Hf₃ZrO₈ in P1̄, #2, P-1 order with 46% unlike pairs by DFT (PBE) (remark: doubtful: it includes the strain energy of another functional's geometry) → total energy with respect to the P1 configuration with 50% unlike-atom pairs -0.126 meV per atom